Crystal, Symmetry, System, Method, Result
Ni2AgCu5, C2/m, under biaxial strain of +1% in the (010) plane, HISS, DOS near EF (about ±0.2 eV) 0.214 states/eV per atom; spin polarization near the Fermi level -9.65 %; maximum spin magnetic moment on a single atom 0.958 μ_B
In4Al2P3Sb2As, R3, under biaxial strain of -2.25% in the (10-10) plane, HSE, volume 26.2 Å^3/atom